According to r2SCAN+U and HSE06, CrTiMoO6 [No. 102] has an optical permittivity ε_opt of 6.59, an ε_ionic of 47.9, a refractive index (RI) of 2.57, a birefringence Δn of 0.129, a normal-incidence reflectance below the band gap of 0.193 and an αel of 14.7 Å³ per formula unit.
At the r2SCAN+U level, KNiPO4·H2O [Pmn21] shows a volume per atom of 11 A^3/atom.